O dangling bond with two Hf back bonds close to the interface of amorphous HfO$_{2}$ on monolayer WS$_{2}$, 1.4 Å into the a-HfO$_{2}$ from interface 2 by HSE06+D3(BJ) (remark: one site in one model; shallow levels aren't counted) → stable charge across the gap of monolayer WS2 -1 e